Simulation summary

orthorhombic Sc₂IrCrO₈ (space group Cmmm); rSCAN; density of states within about 0.4 eV of the Fermi energy 0.312 states/eV per atom; spin polarization near the Fermi level 59.07 %; maximum site-projected spin moment 1.642 μB
rock-salt yttrium monosulfide (space group Fm-3m), (001) facet, 13.6-Å-thick slab; DFT (LDA); γ_surf 0.79 J/m2